formula, system, functional, remark, result
Ta substituting for Ni at the Σ3 (112)[1-10] symmetric tilt grain boundary in NiAl with the CsCl structure, "replacing Ni at the most compressed boundary site, coverage of one solute atom per 0.80 nm²", r²SCAN, not checked against measurements, segregation energy from a substitutional site in bulk NiAl (negative if bound) 0.15 eV
W on Al sites at the coincidence-matched bcc Ta(110)/NiAl(110) interface, "1 solute per 0.70 nm², 2:3 surface unit cell match, twist angle 0°, Ta strain 0.1% and 0.1%", RPBE, "not checked against measurements; an idealized interface, with no sites tried inside the Ta", segregation energy from a substitutional site in bulk NiAl (negative if bound) (most stable site) -0.47 eV
Mo_Al at the NiAl(110)/α-quartz SiO2(0001) coincidence interface with O-terminated SiO2, "area per solute 1.74 nm², supercell with 15:8 surface cells, rotation angle 30°, in-plane strains in SiO2 of 2.9% and 0.8%", r²SCAN, "not checked against measurements; an idealized interface, with no sites tried inside the SiO2; the partner has distorted", segregation energy from a substitutional site in bulk NiAl (negative if bound) (most stable site) -0.66 eV
Ru substituting for Al at the coincidence interface of NiAl(110) with Ru(0001), "substitution at the Al site under greatest compression, one solute per 0.93 nm², 8:15 surface-cell ratio, relative rotation 30°, Ru under -0.2% and -2.2% strain", r²SCAN, "not checked against measurements; an idealized interface, with no sites tried inside the Ru", segregation energy from a substitutional site in bulk NiAl (negative if bound) 0.06 eV
Co substituting for Ni at the coincidence interface of NiAl(110) with Si-terminated 3C-SiC(111), "one solute atom per 1.16 nm², matched at 10:14 surface cells, rotated by 10.9°, SiC strained by 1.4% and -0.6%", RPBE, "not checked against measurements; an idealized interface, with no sites tried inside the SiC", segregation energy from a substitutional site in bulk NiAl (negative if bound) (most stable site) -0.15 eV
substitutional Mn_Ni at the coincidence boundary between NiAl (110) and N-terminated wz-AlN (000-1), "area per solute 0.93 nm², supercell with 8:11 surface cells, rotation angle 12.4°, in-plane strains in AlN of 3.7% and -2.7%", PBEsol, "not checked against measurements; an idealized interface, with no sites tried inside the AlN", segregation energy from a substitutional site in bulk NiAl (negative if bound) (most stable site) -0.84 eV